Simulation summary

A top Hf atom (originally bonded to 5 O) carrying 3 Me2amd (the surface has 3 H on its O atoms; Me2amd = N,N'-dimethylacetamidinate) on amorphous HfO2 with an unpassivated surface (1.19 nm² surface cell) was studied in r2SCAN+rVV10 (remark: crowded by its periodic images; one patch of a glass that a learned potential made), where its Bader charge q of the hafnium atom equals 2.65 e, its net Bader charge of all ligands equals -1.95 e, its displacement of the Hf atom toward the vacuum equals 2.45 angstrom, its shortest surface bond of the Hf atom equals 2.07 angstrom and its remaining back-bond count of the Hf atom to the surface equals 2.
Within r2SCAN + Boltzmann transport with a constant mean free path, Sr3Ag2 (R-3) (r2SCAN structure) (remark: this method missed its lab check; the bands' parts of the mean Hall coefficient nearly cancel, so unequal scattering could change even its sign) is found to have a Hall carrier concentration nH at 295 K (from the magnitude of the mean RH) of 5.94 ×10²² cm⁻³ and a Hall mobility per nm of mean free path at 295 K of 0.341 cm²/(V s).
Within r2SCAN-D4//ωB97X-D3(BJ), the gas-phase ion-pair formation e⁻ + Si(OH)(OtBu)3 → Si(OtBu)3⁺ + OH⁻ + e⁻ (remark: not checked against measurements) is found to have a thermodynamic threshold energy at 0 K of 9.46 eV.
Within transition-state theory on PBE0-D3(BJ), the gas-phase reaction RhCp(chd) + H2 → RhH(chd) + CpH (chd: 1,3-cyclohexadiene) (remark: not checked against measurements; the saddle lies below the separated products; oxidative addition wasn't searched) is found to have a log10(k′/s⁻¹), with k′ the pseudo-first-order rate constant at 100 Pa co-reactant and 200 °C of -15.5, a log10(k′/s⁻¹), with k′ the pseudo-first-order rate constant at 100 Pa co-reactant and 300 °C of -11.0 and a log10(k′/s⁻¹), with k′ the pseudo-first-order rate constant at 100 Pa co-reactant and 400 °C of -8.0.
Within rev-vdW-DF2//r2SCAN+rVV10, the reaction Hf(OtBu)4 → Hf(OtBu)3* + OtBu* (Hf(OtBu)4 = tetrakis(tert-butoxo)hafnium) at a full inhibitor layer of acetic acid (bound by AcOH → C2H3O2* + ½ H2; 7.6 per nm²) on clean (0001) surface of ruthenium (1.57 nm² supercell) (remark: not checked against measurements; a surface atom is drawn up, over an unknown barrier; from a constrained structure, not a true saddle; the inhibitors move aside, over an unknown barrier) is found to have an apparent barrier (transition state vs. separated reactants) of 7.20 eV, a ΔE‡ (from the adsorbed state) of 7.82 eV and a shift of the transition-state energy by the inhibitor, inhibited less uninhibited surface, each at its best site of 8.86 eV.
Within transition-state theory on HSE06-D3(BJ)//r2SCAN+rVV10, methoxo(methyl)bis(methylcyclopentadienyl)hafnium adsorbed on a full inhibitor layer of bis(dimethylamino)dimethylsilane (bound by SiMe2(NMe2)2 + H* → SiC4H12N* + C2H7N; 2.1 per nm²), less one molecule per cell, on non-crystalline SiO2 with 4.1 surface OH groups per square nanometer (1.45 nm² supercell) (remark: not checked against measurements; one patch of a glass that a learned potential made; the reference layer relaxed to a lower form; the slab has a lower form; with estimated vibrations) is found to have an Arrhenius activation energy of molecular desorption at 250 °C of 0.91 eV, a log10 of the rate coefficient for molecular desorption in s⁻¹ at 150 °C of 7.8, a log10 of the rate coefficient for molecular desorption in s⁻¹ at 250 °C of 10.0 and a log10 of the rate coefficient for molecular desorption in s⁻¹ at 350 °C of 11.3.
Within transition-state theory on HSE06//r2SCAN+rVV10 with r2SCAN+rVV10's prefactor, an isolated Cu atom on 2×1-reconstructed Ge(100) with each dimer atom capped by one H (remark: the same calculation in r2SCAN+rVV10 missed its lab check on barriers; the adatom is metastable, as it's lower once it enters or rearranges the surface) is found to have a single-path hopping rate in the second most favourable direction at 25 °C of 4.1e+08 s⁻¹, a single-path hopping rate in the second most favourable direction at 100 °C of 2.2e+09 s⁻¹, a single-path hopping rate in the second most favourable direction at 250 °C of 1.5e+10 s⁻¹ and a single-path hopping rate in the second most favourable direction at 400 °C of 4.4e+10 s⁻¹.
the gas-phase dissociative ionization e⁻ + Ti(CH2SiMe3)Cl3 → Ti(CH2SiMe3)Cl2 + Cl⁺ + 2 e⁻ was studied in r2SCAN-D4//ωB97X-D3(BJ) (remark: not checked against measurements), where its thermodynamic threshold energy at 0 K equals 17.54 eV.
[Co(SO3)(H2O)5](aq) (octahedral, quartet, ligand bound by 1 O; ligand, in any protonation state: sulfite) was studied in B3LYP-D4/C-PCM with no outer waters, where its O-H bond distance (most positive H) equals 0.971 angstrom, its zero-point energy equals 351.9 kJ mol⁻¹ and its coordination number of cobalt equals 6.
Within PBEsol, ZrO2 in the monoclinic P21/c phase with cation-site fractions of 6.25% Al and 3.12% Ge and a compensating O-site vacancy fraction of 1.56% (no applied stress, one SQS realization with cell contents Zr29Al2GeO63) (remark: not checked against measurements) is found to have a short lattice constant of the pseudocubic cell of 5.098 angstrom, an intermediate pseudocubic lattice parameter of 5.152 angstrom and a longest pseudocubic lattice parameter of 5.311 angstrom.
acetylacetone (enol) adsorbed on hydroxylated rutile SnO2(110), with 4.7 terminal OH and 4.7 bridging OH per nm² (adsorbed without dissociation, 0.78/nm²) was studied in ωB97M-V//r2SCAN+rVV10 (remark: not checked against measurements; depends on the slab's thickness), where its electronic adsorption energy ΔE_ads, exothermic negative equals -0.79 eV.
Within transition-state theory on r2SCAN+rVV10 (no better than guessing on published processes), the initial uptake of SiHCl3 with no inhibitor on H-terminated Si(100)-(2×1) (one H per dimer atom) vs. a-SiO2 (4.1 OH/nm²) (under 10 Pa of precursor) (remark: this method missed its lab check on sticking probabilities; first steps on ideal surfaces, not a film's selectivity; one patch of a glass that a learned potential made; the limits are for a further step that takes 1 s or no time; the slab has a lower form; this approach missed its lab check on selectivity) is found to have a lower-bound log10 uptake selectivity (rate on H-terminated Si over rate on SiO2) at 400 °C of -9.0, a lower-bound log10 uptake selectivity (rate on H-terminated Si over rate on SiO2) at 500 °C of -7.5, a lower-bound log10 uptake selectivity (rate on H-terminated Si over rate on SiO2) at 600 °C of -6.4, an upper bound on log₁₀[r_uptake(H-terminated Si)/r_uptake(SiO2)] at T = 400 °C of -6.6, an upper bound on log₁₀[r_uptake(H-terminated Si)/r_uptake(SiO2)] at T = 500 °C of -5.5 and an upper bound on log₁₀[r_uptake(H-terminated Si)/r_uptake(SiO2)] at T = 600 °C of -4.6.